Calculated properties

At the rVV10 level, Cr substituting for Ag in AgNCO in Cmcm (12.5% Cr) (remark: doubtful: the moment doesn't fit the electron count, so bands are partly filled on this k-mesh) shows a net μ$_{spin}$ per cell of 4.306 μB and a largest on-site spin moment of 3.283 μB.
According to SOGGA11, a neutral missing tungsten atom (site 5 of 5) in CrW$_5$N$_6$ in P3m1 (48-atom supercell) (remark: doubtful) has a net μ$_{spin}$ per cell of 5.919 μB.
At the r²SCAN level, iodine on the tellurium site (site 2 of 2) in a sheet of Mo$_5$S$_7$SeTe$_2$ (16.7% I doping) shows a net μ$_{spin}$ per cell of 1 μB and a largest on-site spin moment of 0.581 μB.
At the GGA-PBEsol level, germanium on the aluminum site in Al$_2$CaB$_2$O$_7$ in R32 (1 out of 8) shows a net μ$_{spin}$ per cell of 1 μB and a largest on-site spin moment of 0.165 μB.
According to LDA, antimony on the manganese site in MnO$_2$ in Fd$\bar{3}$m (1 out of 8) (remark: not the ground state) has a net μ$_{spin}$ per cell of 20 μB and a largest on-site spin moment of 2.871 μB.
According to TASK, tin on the niobium site in NbAsO$_5$ in P4/n (1 out of 4) has a net μ$_{spin}$ per cell of 1.001 μB and a largest on-site spin moment of 0.714 μB.
According to r²SCAN, Cd substituting for Al in LiHfPtAl in F-43m (1 in 8) (remark: doubtful) has a net μ$_{spin}$ per cell of 0.988 μB.
According to HISS, phosphorus on the oxygen site (site 1 of 11) in Magnéli phase Ti$_6$O$_{11}$ (1 out of 22) has a net μ$_{spin}$ per cell of 3 μB and a largest on-site spin moment of 0.696 μB.
At the r2SCAN+D3(BJ) level, gallium on the zinc site in wurtz-stannite ZnCu$_2$SiS$_4$ (1 out of 4) shows a net μ$_{spin}$ per cell of 1 μB and a largest on-site spin moment of 0.240 μB.
At the r²SCAN level, fluorine on the oxygen site (site 1 of 3) in keatite (SiO$_2$) in P4$_3$2$_1$2 (1 out of 24) shows a net μ$_{spin}$ per cell of 1 μB.
According to LDA, a neutral missing hafnium atom in AlMn$_4$Hf in F$\bar{4}$3m (24-atom supercell) (remark: doubtful) has a net μ$_{spin}$ per cell of 2.31 μB.
According to LDA, silicon on the arsenic site (site 1 of 2) in Ga$_3$NPAs in P3m1 (1 out of 8) (remark: doubtful: the moment doesn't fit the electron count, so bands are partly filled on this k-mesh) has a net μ$_{spin}$ per cell of 0.713 μB and a largest on-site spin moment of 0.203 μB.